Computed values

formula, case, theory, remark, result
"initially bare amorphous InGaZnO4, then modified (added HF: 3.4 per nm²)", "recoil ejection of InF from the surface, kick along the outward normal to the group InF as a whole, which has 4 In-O bonds to the surface and whose In lies 1.92 Å below the highest atom, 1.16 nm² cell at 0 K, one trajectory after a recoil of 13.99 eV", r2SCAN molecular dynamics, a learned potential made the glass, potential energy gain after 119.8 fs 9.53 eV; potential energy gain after 157.3 fs 10.38 eV; potential energy gain after 196.3 fs 10.67 eV
"initially bare monoclinic HfO2(-111), then modified (O replaced by S: 3.1 per nm²)", "recoil ejection of S from the surface, kick along the outward normal to the S atom, which has 2 S-Hf bonds to the surface and is outermost, 1.31 nm² cell at 0 K, one trajectory after a recoil of 7.964 eV", r2SCAN molecular dynamics, -, potential energy gain after 7.99 fs 1.28 eV; potential energy gain after 17.16 fs 3.33 eV; potential energy gain after 26.46 fs 4.82 eV; potential energy gain after 40.28 fs 5.79 eV; potential energy gain after 56.77 fs 6.16 eV; potential energy gain after 74.75 fs 6.50 eV
"fluorinated wurtzite ZnO(0001), with 5.6 bridging F per nm²", "recoil ejection of F from the surface, PKA: F with 3 F–Zn bonds to the surface, depth from topmost atom: 0.01 Å, E_PKA = 5.553 eV, direction: outward normal, cell: 1.08 nm², temperature: 0 K, one trajectory", r2SCAN molecular dynamics, the fragment may still share charge with the slab where its flight was stopped, potential energy gain after 7.32 fs 0.69 eV; potential energy gain after 15.45 fs 1.88 eV; potential energy gain after 23.26 fs 2.76 eV; potential energy gain after 34.26 fs 3.53 eV; potential energy gain after 46.98 fs 3.87 eV
"initially bare Al(111), then modified (added O: 14.5 per nm²)", "recoil ejection of Al from the surface, kick along the outward normal to the Al atom, which has 9 Al-Al and 3 Al-O bonds to the surface and lies 0.72 Å below the highest atom, 0.83 nm² cell at 0 K, one trajectory after a recoil of 10.19 eV", r2SCAN molecular dynamics, -, potential energy gain after 53.35 fs 6.23 eV; potential energy gain after 64.4 fs 6.42 eV; potential energy gain after 81 fs 7.08 eV; potential energy gain after 102 fs 7.11 eV
clean MgO(100), "one impact of a neutral 25 eV Ar atom, incident along the normal, aimed at a point 0.1 Å from the middle of the widest gap between the top atoms, on a line that passes 1.40 Å from O at the top and 1.45 Å from Mg at the top, slab at 0 K, depths below the host's highest atom, negative above it", r2SCAN molecular dynamics, "the total energy wasn't well conserved; one trajectory, not a mean", potential energy gain after 37.1 fs 11.87 eV; potential energy gain after 80 fs 20.34 eV; potential energy gain after 129.6 fs 9.59 eV; potential energy gain after 149.4 fs 7.20 eV; potential energy gain after 158.6 fs 7.07 eV; potential energy gain after 176.8 fs 5.36 eV
initially adsorbate-free Cu(111) slab with N added at an areal density of 9.1 nm⁻², "recoil ejection of N from the surface, T = 0 K, cell area A = 0.66 nm², E_recoil = 5.748 eV, outward and ⊥ surface, outermost N bound to 3 substrate Cu atoms, single trajectory", r2SCAN molecular dynamics, -, potential energy gain after 6.23 fs 1.21 eV; potential energy gain after 13.92 fs 3.11 eV; potential energy gain after 24.81 fs 4.38 eV; potential energy gain after 37.88 fs 4.91 eV; potential energy gain after 60.34 fs 5.14 eV; potential energy gain after 88.41 fs 5.08 eV
slab of Si0.5Ge0.5(100)-(2×1) with one Cl at each end of every surface dimer, "one impact of a neutral 25 eV Xe atom, polar angle 0°, aim 0.1 Å from highest Si, trajectory clearing Cl at 1.9 Å above the top by 0.64 Å and Si at the top by 0.10 Å, T_slab = 0 K, depth origin at the host's highest atom, positive downward", r2SCAN molecular dynamics, "one trajectory, not a mean", potential energy gain after 63.2 fs 3.28 eV; potential energy gain after 82.7 fs 5.18 eV; potential energy gain after 210.9 fs 17.51 eV; potential energy gain after 336.9 fs 14.00 eV; potential energy gain after 456.9 fs 12.33 eV; potential energy gain after 612.9 fs 10.73 eV
(2×1)-reconstructed silicon (100) surface with one bromine atom bonded to each dimer atom, "one impact of a neutral 25 eV Cl atom, polar angle 0°, aim 0.1 Å from highest Si, trajectory clearing Br at 2.1 Å above the top by 0.77 Å and Si at the top by 0.10 Å, T_slab = 0 K, depth origin at the host's highest atom, positive downward", r2SCAN molecular dynamics, "one trajectory, not a mean", potential energy gain after 180 fs 15.30 eV; potential energy gain after 600 fs 9.90 eV
WSe2 monolayer, "one impact of a neutral 25 eV H atom, normal incidence, aimed 0.1 Å from the highest W atom, path passing 1.84 Å from one top Se and 1.87 Å from another, slab at 0 K, depth below the host's highest atom (negative above)", r2SCAN molecular dynamics, "one trajectory, not a mean", potential energy gain after 5.4 fs 24.67 eV; potential energy gain after 6.5 fs 3.47 eV; potential energy gain after 7.4 fs 0.59 eV; potential energy gain after 8.3 fs 0.26 eV; potential energy gain after 10.2 fs -0.08 eV; potential energy gain after 11.1 fs -0.04 eV
"O/Mo(110) (2×1), θ = 0.5 ML, threefold-hollow adsorption", "one impact of a neutral 25 eV Xe atom, incident along the normal, on a line that passes 0.97 Å from Mo 0.1 Å below the top and 1.70 Å from Mo at the top, slab at 0 K, depths below the host's highest atom, negative above it", r2SCAN molecular dynamics, "one trajectory, not a mean", potential energy gain after 1.3 fs -0.06 eV; potential energy gain after 11.6 fs -0.08 eV; potential energy gain after 22.3 fs 0.08 eV; potential energy gain after 33.1 fs 0.89 eV; potential energy gain after 44.3 fs 5.24 eV; potential energy gain after 52.2 fs 11.19 eV
"GaN(10-10), with one OH on each top Ga and one H on each top N", "recoil ejection of Ga(OH) from the surface, kick along the outward normal to the group Ga(OH) as a whole, which has 3 Ga-N bonds to the surface and whose Ga lies 2.15 Å below the highest atom, 0.99 nm² cell at 0 K, one trajectory after a recoil of 12.06 eV", r2SCAN molecular dynamics, -, potential energy gain after 139.3 fs 8.72 eV
freestanding monolayer h-BN, "one impact of a neutral 50 eV Ar atom, incident at 75° from the normal, on a line that passes 1.94 Å from N at the top and 1.56 Å from B at the top, slab at 0 K, depths below the host's highest atom, negative above it", r2SCAN molecular dynamics, "one trajectory, not a mean", potential energy gain after 0.8 fs -0.03 eV; potential energy gain after 5 fs -0.02 eV; potential energy gain after 9.2 fs 0.00 eV; potential energy gain after 13.4 fs 0.04 eV; potential energy gain after 17.6 fs 0.11 eV; potential energy gain after 21.8 fs 0.27 eV
"Ru(0001), with a full layer of H in fcc hollows", "recoil ejection of Ru from the surface, one trajectory following a 8.639 eV push of Ru directly away from the surface along its normal, 9 Ru-Ru and 3 Ru-H bonds holding it, 1.04 Å beneath the uppermost atom, 1.01 nm² cell at 0 K", r2SCAN molecular dynamics, -, potential energy gain after 13.99 fs 1.01 eV; potential energy gain after 27.19 fs 2.14 eV; potential energy gain after 42.59 fs 3.32 eV; potential energy gain after 57.99 fs 4.31 eV; potential energy gain after 77.79 fs 5.74 eV; potential energy gain after 104.19 fs 7.07 eV
bare Co(0001), "recoil ejection of Co from the surface, kick 50° from the outward normal at a random open azimuth to the Co atom, which has 9 Co-Co bonds to the surface and is outermost, 0.63 nm² cell at 0 K, one trajectory after a recoil of 8.514 eV", r2SCAN molecular dynamics, -, potential energy gain after 117.78 fs 5.60 eV; potential energy gain after 148.63 fs 6.01 eV; potential energy gain after 194.07 fs 6.34 eV
"low-quartz SiO2(0001) with 9.7 geminal silanols per square nanometre, in which 6.3 OH per square nanometre have been exchanged for F", "one impact of a neutral 50 eV Ar atom, incident along the normal, aimed at a point 0.1 Å from the highest Si atom, on a line that passes 1.10 Å from F 0.1 Å above the top and 1.50 Å from O 0.4 Å below the top, slab at 0 K, depths below the host's highest atom, negative above it", r2SCAN molecular dynamics, "one trajectory, not a mean", potential energy gain after 206.9 fs 24.65 eV; potential energy gain after 288.5 fs 20.49 eV
"F-bearing amorphous Al2O3, rearranged", "recoil ejection of O from the surface, PKA: O with 3 O–Al bonds to the surface, depth from topmost atom: 1.41 Å, E_PKA = 12.66 eV, direction: outward normal, cell: 1.11 nm², temperature: 0 K, one trajectory", r2SCAN molecular dynamics, a learned potential made the glass, potential energy gain after 4.42 fs 1.16 eV; potential energy gain after 9.28 fs 4.25 eV; potential energy gain after 14.21 fs 7.10 eV; potential energy gain after 22.33 fs 9.13 eV; potential energy gain after 32.73 fs 9.94 eV; potential energy gain after 44.97 fs 10.73 eV